## RbTlAu2I4 (P2/m)
HSE06 results
calculated VBM–CBM gap: 2.32 eV

## MnMo2O4 (R-3m)
r²SCAN+U results
ρ: 5.88 g/cm^3
energy relative to competing phases: -40 meV per atom

## K2Sr(O2)2 (I-42d)
r²SCAN results
calculated VBM–CBM gap: 3.04 eV

## RbCr5Te4Se4 (C2/m)
r²SCAN fit to orders, Monte Carlo results
Curie temperature from exchange parameters fitted to energies of magnetic configurations: 213 K